Compound  Case  Method  Remark  Result
the aqueous cleavage of the W-O bond of WO2(OH)-OWO2OH (a cluster model of WO3) by HF  4 further explicit waters, etchant at 1 mol/L, a path on which the metal first binds the new group  PBE0-D3(BJ)/SMD//B3LYP-D4  this method missed its lab check; the change with temperature is unreliable; the metal has fewer neighbors than in many solids, so may react far more easily than its film; the metal may hold too few waters; ωB97M-V's barriers on metals are below measured ones; forms with a further bridge, which can be much lower, were left out  log10(k_Eyring/s⁻¹) per bond at 80 °C with 1 mol/L etchant 5.3
OH⁻-mediated Al–N bond scission in the AlN model cluster Al(OH)F(H2O)-NHAl(OH)2(H2O) in water  3 additional explicit water molecules, 1 M etchant, hydrolysis  r²SCAN-D4/SMD//B3LYP-D4  this method missed its lab check; the change with temperature is unreliable; the metal has fewer neighbors than in many solids, so may react far more easily than its film; the metal may hold too few waters; ωB97M-V's barriers on metals are below measured ones; forms with a further bridge, which can be much lower, were left out  log10(k_Eyring/s⁻¹) per bond at 80 °C with 1 mol/L etchant 6.4
Si–Si bond breaking in Si(OH)3–Si(OH)3 by the F⁻ ion in aqueous medium, a molecular cluster model of silicon  3 additional explicit H₂O, etchant at 1 mol L⁻¹, associative reaction path  LC-ωPBE-D3(BJ)/SMD//B3LYP-D4  this method missed its lab check; the change with temperature is unreliable  log10(k_Eyring/s⁻¹) per bond at 80 °C with 1 mol/L etchant -2.7
rupture of the Si–Cl bond of the post-halogen-etch silicon model cluster Si(SiH3)3–Cl by H3PO4(aq)  3 additional explicit H₂O, etchant at 1 mol L⁻¹, associative reaction path  LC-ωPBE-D3(BJ)/SMD//B3LYP-D4  this method missed its lab check; the change with temperature is unreliable; rough, as its top isn't a saddle  log10(k_Eyring/s⁻¹) per bond at 80 °C with 1 mol/L etchant 3.2; log10(k_Eyring/s⁻¹) per bond at 160 °C with 1 mol/L etchant 3.0